First-principles data

With r2SCAN+rVV10, we obtain for a surface Al atom (bonded to 3 N, and to N of the adsorbate; 0.1 Å above the adsorbate-free surface's top heavy atom) beside the adsorbed product of the step SiMe3(NMe2) → SiMe3* + NMe2* on clean AlN(10$\bar{1}$0) surface (θ = 1.08 nm⁻²) (remark: the product may have lower forms) an Al-N bond length (min) of 1.89 angstrom, a maximum Al–N bond length of 1.97 angstrom and an aluminum–nitrogen bond distance to the adsorbate of 1.83 angstrom.